low-cristobalite SiO2(101) (single-silanol coverage: 4.9 nm⁻²), band of the symmetric N-C stretch of CH3 bonded to N (2 modes per cell) at the reacting site before the step O-Hf(C5H5)(NMe2)2* → O-HfH(C5H5)(NMe2)* + MeN=CH2 (earlier: HfCp(NMe2)3 binds at O-H and loses NMe2 as HNMe2), supercell cross-section 1.6 nm² / rev-vdW-DF2 (remark: not checked against measurements) / infrared intensity (per cell, field normal to the surface): 21 km/mol